Calculated properties

crystal	case	functional	remark	net charge on the attacked Ga by Bader partitioning [e]	net Bader charge on the departing O [e]
amorphous Ga2O3	reaction Ga-O + HF → Ga-F + H-O of one molecule with one Ga-O bond, at one 1.78 Å bond picked for a low product, with the attacked Ga bonded to 4 O, and the leaving O to 2 Ga at an angle of 140° to the bond, before the molecule comes	r2SCAN+rVV10	a learned potential made the glass	1.94	-1.29
a-InGaZnO<sub>4</sub>	reaction Ga-O + CH3OH → Ga-OCH3 + H-O of one molecule with one Ga-O bond, at one 1.91 Å bond picked for a low transition state, with the attacked Ga bonded to 5 O, and the leaving O to 2 Ga and 1 In at angles of 104° and 105° to the bond, before the molecule comes	r2SCAN+rVV10	a learned potential made the glass	1.94	-1.28